[rev-vdW-DF2//r2SCAN+rVV10] SiO2(101) (α-cristobalite) with 4.9 F nm⁻², ligand transfer F* + AlF(CH3)2 → CH3* + AlF2(CH3), which hands CH3 to a top Si atom (originally bonded to 3 O and 1 F), cell area 1.63 nm² (remark: r2SCAN+rVV10 missed its lab check on barriers; a higher saddle may lie on the way): activation energy Ea, referenced to the adsorbed state = 0.82 eV, relative energy of the transition state, with the separated reactants as zero = 0.37 eV, reverse barrier from an intermediate = 1.57 eV, overall barrier including desorption (largest rise from any state to a later one) = 0.82 eV
[HSE06-D3(BJ)//r2SCAN+rVV10 with a ωB97M-V cluster correction] Ge(100)-2×1 with the dangling bond of every dimer atom saturated by one Br, etch step (*Ge)2(*GeBr)GeBr + H2O(g) → (*Ge)2GeBr(OH) + *GeHBr (H2O breaking the Ge-Ge dimer bond), in-plane cell area of 1.28 nm² (remark: r2SCAN+rVV10 missed its lab check on barriers): forward barrier from the adsorbed state = 1.88 eV, transition-state energy minus the sum of the isolated reactant energies = 1.42 eV, reverse barrier = 0.43 eV, effective activation energy Ea,eff (greatest rise from any state to any later state) = 1.88 eV